{"formula": "BaLaNb2O3N3", "sg": "P1", "case": "gap: HSE06, wavelength: 2000, height: 400", "xc": "MPB, on r2SCAN with the gap of HSE06", "smallest centre-to-centre separation of a waveguide pair at λ = 2000 nm [nm]": 1797}